{"formula": "Zn2CdS3", "sg": "Imm2", "xc": "GGA-PBEsol", "wavenumber of the lowest-lying optical phonon at the Brillouin zone centre (negative if imaginary) [1/cm]": 62.69, "isotropic average of the lattice thermal conductivity tensor at room temperature [W m-1 K-1]": 14.04, "mean phonon thermal conductivity κph at room temperature, excluding phonon-isotope scattering [W m-1 K-1]": 14.87}
{"formula": "Y2Zn3MgSi4", "sg": "Fmmm", "xc": "r2SCAN meta-GGA", "mean atomic volume [A^3/atom]": 18.0}
{"formula": "ordered Sc0.625Ga0.375N", "sg": "R-3m", "xc": "PET-MAD-S 1.6 (machine-learned potential)", "E_form [eV/atom]": -1.46}
{"formula": "In2TlCsI4", "sg": "P2/m", "case": "uniaxially strained by -0.5% along [010]", "xc": "SCAN0", "calculated band gap [eV]": 3.48}